DFT results

| crystal | system | functional | remark | Bader charge of C (ground state) [e] | Bader charge of C (with the core hole, counting its charge) [e] | adsorbate's gain of Bader electrons with the core hole (which overstates the charge transfer) | range of the initial-state C 1s shifts over the like atoms (highest less lowest) [eV] |
|---|---|---|---|---|---|---|---|
| NH<sub>2</sub>/NH-terminated β-Si<sub>3</sub>N<sub>4</sub>(0001) with 6.0 NH<sub>2</sub> nm⁻² and 6.0 NH nm⁻² | C atom (in C6H18HfN3; bonded to 3 H and N; one of 2 alike) of the adsorbed product of the step N-Hf(NEtMe)3* + NH3 → N-Hf(NH2)(NEtMe)2* + HNEtMe (earlier: Hf(NEtMe)4 binds at N-H and loses NEtMe as HNEtMe), adsorption density 0.67 nm⁻² | r²SCAN on r²SCAN+rVV10 geometries | the product may have lower forms | 0.43 | -0.73 | 0.14 | 0.25 |